DFT results

HISS gives substitutional nitrogen (N_O) near the interface in an amorphous SiO2-on-InGaZnO4 stack, both layers amorphous (a-InGaZnO4 side, 0.8 Å from interface 1, local coordination 1 Ga + 1 In + 1 Si) (remark: one site in one model; includes a wider rearrangement of the stack; not converged with the cell's size; the same calculation in HSE06 missed its lab check) a disproportionation energy U_eff for 2 D^q → D^(q+1) + D^(q−1), q = +2 of -0.37 eV and a disproportionation energy U_eff for 2 D^q → D^(q+1) + D^(q−1), q = +1 of -0.48 eV.
DFT (r2SCAN) predicts that an O vacancy near the interface of monoclinic ZrO2 with its (001) face on amorphous SiO2 (within a-SiO2, 6.2 Å beyond interface 2, first shell of 2 Si) (remark: one site in one model; includes a wider rearrangement of the stack; not converged with the cell's size; the same calculation in HSE06 missed its lab check) has a disproportionation energy U_eff for 2 D^q → D^(q+1) + D^(q−1), q = +1 of -0.87 eV.
HISS predicts that interstitial C near the SiO2 interfaces with the +c and −c polar faces of 4H-SiC (interface model 3) (4.8 Å into the amorphous SiO2 from interface 1, the Si face, (0001), of 4H-SiC against SiO2, bonded to 1 O + 1 Si at charge +2, bonded to 1 O + 2 Si at charge -2) (remark: one site in one model; includes a wider rearrangement of the stack; the defect moves or rebonds away from this site; its depth differs with its charge; the same calculation in HSE06 missed its lab check) has a disproportionation energy U_eff for 2 D^q → D^(q+1) + D^(q−1), q = +1 of -1.04 eV and a disproportionation energy U_eff for 2 D^q → D^(q+1) + D^(q−1), q = 0 of 3.58 eV.
DFT (r2SCAN) gives an H interstitial defect near the HfO2–GaN(0001) interface (amorphous HfO2 side of interface 1, 1.0 Å in, GaN Ga face (0001), bonds to 1 O when q = +1, to 2 Hf when q = -1) (remark: one site in one model; the H stays a proton, with its electrons on the stack's own atoms; not converged with the cell's size; the same calculation in HSE06 missed its lab check) a disproportionation energy U_eff for 2 D^q → D^(q+1) + D^(q−1), q = 0 of -2.41 eV.
HISS gives substitutional nitrogen (N_O) near the interface in an amorphous Al2O3-on-InGaZnO4 stack, both layers amorphous (within a-Al2O3, 1.4 Å beyond interface 2, first shell of 3 Al) (remark: one site in one model; includes a wider rearrangement of the stack; not converged with the cell's size; the same calculation in HSE06 missed its lab check) a disproportionation energy U_eff for 2 D^q → D^(q+1) + D^(q−1), q = +2 of -0.43 eV.
HISS predicts that interstitial O2 in amorphous Ga-Zn-O (Ga:Zn = 5:1) (adjacent to a void, where the charge 0 state is a triplet O2 molecule with no metal bound to either O) (remark: a learned potential made the glass; not checked against measurements, and a related check on crystals missed; one site in one model) has a U_eff of 0.08 eV.
hybrid DFT (HSE06) gives an As vacancy near the interface of HfO2 on In-terminated InAs(001) (1.9 Å into the InAs from interface 1, the upper cation-terminated (001) face of InAs against HfO2, at a site bonded to 4 In) (remark: one site in one model; includes a wider rearrangement of the stack; not converged with the cell's size; this method missed its lab check) a disproportionation energy U_eff for 2 D^q → D^(q+1) + D^(q−1), q = 0 of -0.26 eV, a disproportionation energy U_eff for 2 D^q → D^(q+1) + D^(q−1), q = -1 of 0.70 eV, a disproportionation energy U_eff for 2 D^q → D^(q+1) + D^(q−1), q = -2 of -0.31 eV and a disproportionation energy U_eff for 2 D^q → D^(q+1) + D^(q−1), q = -3 of 0.95 eV.
DFT (r2SCAN) predicts that interstitial O near the interface of amorphous Al2O3 on amorphous InGa3Zn2O8 (6.9 Å into the amorphous InGa3Zn2O8 from interface 2, bonded to 2 O at charge +2, bonded to 1 Ga + 2 In at charge -2) (remark: one site in one model; the same calculation in HSE06 missed its lab check) has a disproportionation energy U_eff for 2 D^q → D^(q+1) + D^(q−1), q = +1 of 0.50 eV.